Computed values

PtAuBi [F-43m] by r2SCAN meta-GGA => absorption of a small sphere in water (400 to 700 nm) 16 μm²/μm³, absorption of a small sphere in water (700 to 1350 nm) 5.5 μm²/μm³
tetragonal YScAg4 [P4/mmm] by r2SCAN meta-GGA => absorption of a small sphere in water (400 to 700 nm) 21 μm²/μm³, absorption of a small sphere in water (700 to 1350 nm) 6.9 μm²/μm³